As1 P4 Sc1 (P2_1/m)
functional: r2SCAN meta-GGA
calculated Kane energy at the minimum direct band gap: 0.32 eV

Ag3 I1 Te1 (Pc)
functional: HSE06 hybrid DFT
calculated E_gap: 1.79 eV

Cu1 Pt1 (P4/mmm)
functional: GGA-PBEsol
minimum eigenvalue of the electron-phonon resistivity tensor ρ_e-ph at 300 K: 6.74 uOhm cm
ρ_max/ρ_min over crystal directions: 1.00
ρ_ph(77 K) from Ziman's resistivity formula: 1.31 uOhm cm
temperature coefficient of resistivity (TCR) due to electron-phonon scattering at 300 K: 0.35 % per K
Drude scattering time τ at 300 K: 15.8 fs
DFT-PBEsol intraband plasma frequency: 6.77 eV

Cs1 Te2 Tl1 (I-4m2)
functional: HSE06 hybrid DFT
calculated E_gap: 0.73 eV

Tl2Ag2ThTe4 (C2/m)
functional: r2SCAN meta-GGA
high-frequency relative permittivity: 10.86

Cu3PS4 (Pmn21)
functional: HSE06 hybrid DFT
calculated E_gap: 2.24 eV

ordered K0.75Na0.25Cl (P4/mbm)
functional: r2SCAN meta-GGA
crystallographic density D_x: 1.99 g/cm^3
E_coh per atom: 3.27 eV atom⁻¹

Al1 In1 O4 Si1 (P2_1/c)
functional: r2SCANh
volume: 15.0 Å^3/atom

Al1 I2 Pd4 Pt1 (I4/mmm)
functional: r2SCAN+rVV10
net magnetization: 0.00 Bohr magnetons per atom

CuAl2Se3Br2 (P-3m1)
functional: r2SCAN+rVV10
net magnetization: 0.00 Bohr magnetons per atom

PdHg (Pm-3m)
functional: r2SCAN meta-GGA
net magnetization: 0.00 Bohr magnetons per atom

H2 Li1 Pt1 (P4/mmm)
functional: GGA-PBEsol
room-temperature resistivity: 5.3 uOhm cm

Al1 Cu1 Te2 (I-42d)
functional: HSE06 hybrid DFT
calculated minimum direct band gap: 2.20 eV
experiment: band gap = 2.06 eV (approximate)

Ti3P (I-4)
functional: r2SCAN+rVV10
ΔE_f: -0.93 eV atom⁻¹

Sn1 Te1 Ti1 (P4/nmm)
functional: r2SCAN+rVV10
volume: 22.2 Å^3/atom

CsAuI2Br (I4/mmm)
functional: r2SCAN+rVV10
net magnetization: 0.00 Bohr magnetons per atom

Na4 P2 Sr1 (R-3m)
functional: r2SCAN+rVV10
calculated Kane energy at the minimum direct band gap: 3.36 eV

As2 Ir1 Re1 Te2 (P-1)
functional: r2SCAN+rVV10
net magnetization: 0.00 Bohr magnetons per atom

Li3 O4 U1 (I4/mmm)
functional: r2SCAN meta-GGA
volume: 10.4 Å^3/atom

beta-PdBi2
functional: r2SCAN meta-GGA
minimum over directions of the r2SCAN phonon-limited resistivity ρ at 300 K: 37.72 uOhm cm
maximum-to-minimum directional resistivity ratio from the r²SCAN functional: 1.23
phonon-limited resistivity at 77 K from the Ziman formula (r2SCAN): 9.73 uOhm cm
temperature coefficient of resistivity (TCR) due to electron-phonon scattering at 300 K, calculated with r2SCAN: 0.34 % per K
Drude scattering time τ at 300 K: 3.1 fs
ħω_p (r²SCAN): 6.27 eV

Bi2 O1 Pb1 S3 (P4/nmm)
functional: r2SCAN+rVV10, averaged at 300 K
mean hole effective mass m_h*: 0.38 m₀

Al3 Ge2 Mo1 Sc3 (P-62m)
functional: GGA-PBEsol
net magnetization: 0.00 Bohr magnetons per atom

Zr2O3(CNO)2 (P-1)
functional: r2SCAN+rVV10
ΔE_f: -1.47 eV atom⁻¹

Cu1 Ge1 Hf1 P1 (P4/nmm)
functional: r2SCAN meta-GGA
volume: 15.4 Å^3/atom